Calculated properties

r²SCAN predicts that the point defect Ti_Zr in HfZrN2 (#187) (1 in every 9 substituted) has a mean density of states in a window of roughly ±0.4 eV centred on E_F of 0.249 states/eV per atom.